{"compound": "cuprous aluminum tetrabromide", "space_group": "P-42c, no. 112", "system": "hydrogen at an interstitial site (H_i)", "method": "r2SCAN+rVV10 with HSE06 band edges", "(+1/0) thermodynamic transition level above the valence band edge [eV]": 1.04, "(+1/0) thermodynamic transition level below the conduction band edge [eV]": 2.95, "(0/-1) thermodynamic transition level above the valence band edge [eV]": 1.89, "(0/-1) thermodynamic transition level below the conduction band edge [eV]": 2.10}
{"compound": "Li3DySb2", "space_group": "P-3m1", "system": "interstitial Sb", "method": "HSE06", "remark": "further charges may be stable; 4f levels left out", "(0/-1) thermodynamic transition level above the valence band edge [eV]": 0.00, "(0/-1) thermodynamic transition level below the conduction band edge [eV]": 0.12}
{"compound": "DyMoO4Cl", "space_group": "C2/m, no. 12", "system": "oxygen antisite on the chlorine site (O_Cl)", "method": "HSE06", "remark": "4f levels left out", "(+1/0) thermodynamic transition level above the valence band edge [eV]": 1.95, "(+1/0) thermodynamic transition level below the conduction band edge [eV]": 1.85, "(0/-1) thermodynamic transition level above the valence band edge [eV]": 1.98, "(0/-1) thermodynamic transition level below the conduction band edge [eV]": 1.82}
{"compound": "anatase titanium(IV) oxide", "system": "substitutional fluorine on the oxygen site paired with a vacancy on the titanium sublattice (F_O–V_Ti)", "method": "HSE06", "remark": "the host may rearrange around F_O–v_Ti(+2); the host may rearrange around F_O–v_Ti(+1)", "(+2/+1) thermodynamic transition level above the valence band edge [eV]": 0.77, "(+2/+1) thermodynamic transition level below the conduction band edge [eV]": 2.88}
{"compound": "α-quartz silicon(IV) oxide", "system": "substitutional phosphorus on the silicon site paired with hydrogen at an interstitial site (P_Si–H_i)", "method": "PBE0", "remark": "P_Si–H_i(+2) is lower with its parts further apart", "(+2/0) thermodynamic transition level above the valence band edge [eV]": 3.60}
{"compound": "alpha-aluminum(III) oxide", "space_group": "R-3c, no. 167", "system": "substitutional silicon on the aluminum site paired with a vacancy on the oxygen sublattice (Si_Al–V_O)", "method": "PBE0", "remark": "Si_Al–v_O(-3) can rearrange into a lower defect; Si_Al–v_O can rearrange into a lower defect", "(-2/-3) thermodynamic transition level above the valence band edge [eV]": 7.83}
{"compound": "gallium mononitride", "system": "substitutional phosphorus on the gallium site (P_Ga)", "method": "HSE06", "remark": "further charges may be stable", "(+2/+1) thermodynamic transition level above the valence band edge [eV]": 3.09, "(+2/+1) thermodynamic transition level below the conduction band edge [eV]": 0.11, "(+1/0) thermodynamic transition level below the conduction band edge [eV]": 0.03}
{"compound": "Ca4Si2O7F2", "space_group": "P21/c", "system": "interstitial O", "method": "r2SCAN with HSE06 band edges", "(+2/+1) thermodynamic transition level above the valence band edge [eV]": 0.28, "(+2/+1) thermodynamic transition level below the conduction band edge [eV]": 6.17, "(+1/0) thermodynamic transition level above the valence band edge [eV]": 1.00, "(+1/0) thermodynamic transition level below the conduction band edge [eV]": 5.45, "(0/-2) thermodynamic transition level above the valence band edge [eV]": 2.86, "(0/-2) thermodynamic transition level below the conduction band edge [eV]": 3.59}